Calculated properties

Mn2SeS (Pmc21) by HSE06 hybrid DFT => largest site-resolved magnetic moment 4.33 μ_B, magnetisation μ0M 0.00 T, energetic preference for ferromagnetism over the lowest-lying alternative ordering -96 meV per magnetic atom